First-principles data

| Crystal | Space group | Functional | Remark | E_form [eV per atom] |
|---|---|---|---|---|
| tetragonal KCu2VO4 | #121 | r²SCAN+rVV10 | - | -1.71 |
| cubic NaAg3ZrS4 | #215 | PBEsol | - | -0.77 |
| trigonal KSi | #156 | LDA | doubtful: it includes the strain energy of another functional's geometry | 0.02 |
| triclinic La2YTl3S3TeSe2 | #1 | r2SCAN | - | -1.64 |